corundum (Al2O3), Al(i) defect, charge -2, spin 1/2, about C3 symmetry, nucleus: Al with 3 O at 1.80 Å and 1 Al at 2.25 Å, part of the defect, 2.42 Å from the atom with the most spin by r2SCAN on HSE06 geometries (remark: the state is in doubt) => ²⁷Al quadrupolar coupling constant -25.3 MHz, atomic spin population (Voronoi partitioning) 0.313 electrons